crystal & case & theory & remark & result \\
\hline
amorphous HfO$_2$ slab terminated by 6.7 F per nm² & bis(ethylcyclopentadienyl)ruthenium adsorbed on a full inhibitor layer of aniline (bound by aniline → aniline*; 3.3 per nm²), less one molecule per cell,, simulation cell cross-section 1.19 nm² & transition-state theory on ωB97M-V//r2SCAN+rVV10 & not checked against measurements; one patch of a glass that a learned potential made; the slab has a lower form; with estimated vibrations & Arrhenius E$_a$ for molecular desorption at 250 °C 1.12 eV; log10 k$_{des}$ (k$_{des}$ in s⁻¹) for desorption of the intact molecule at 150 °C 4.9; log10 k$_{des}$ (k$_{des}$ in s⁻¹) for desorption of the intact molecule at 250 °C 7.4; log10 k$_{des}$ (k$_{des}$ in s⁻¹) for desorption of the intact molecule at 350 °C 9.2 \\
amorphous SiO$_2$ with 4.1 OH/nm² & dicarbonyl(cyclopentadienyl)(ethyl)ruthenium adsorbed on a full inhibitor layer of acetic acid (bound by AcOH + OH* → C2H3O2* + H2O; 3.4 per nm²), less one molecule per cell,, simulation cell cross-section 1.45 nm² & transition-state theory on ωB97M-V//r2SCAN+rVV10 & not checked against measurements; one patch of a glass that a learned potential made; the slab has a lower form; with estimated vibrations & Arrhenius E$_a$ for molecular desorption at 250 °C 0.69 eV; log10 k$_{des}$ (k$_{des}$ in s⁻¹) for desorption of the intact molecule at 150 °C 9.7; log10 k$_{des}$ (k$_{des}$ in s⁻¹) for desorption of the intact molecule at 250 °C 11.3; log10 k$_{des}$ (k$_{des}$ in s⁻¹) for desorption of the intact molecule at 350 °C 12.4 \\
bare W(110) slab & WOCl4 adsorbed on a full inhibitor layer of aniline (bound by aniline → C6H6N* + ½ H2; 2.7 per nm²), simulation cell cross-section 1.48 nm² & transition-state theory on rev-vdW-DF2//r2SCAN+rVV10 & not checked against measurements; each molecule is taken to wait as the bound ion; the adsorbed precursor is ionized, so this holds only at about one per cell; with estimated vibrations & Arrhenius E$_a$ for molecular desorption at 400 °C 1.50 eV; log10 k$_{des}$ (k$_{des}$ in s⁻¹) for desorption of the intact molecule at 250 °C 2.3; log10 k$_{des}$ (k$_{des}$ in s⁻¹) for desorption of the intact molecule at 400 °C 5.5; log10 k$_{des}$ (k$_{des}$ in s⁻¹) for desorption of the intact molecule at 550 °C 7.5 \\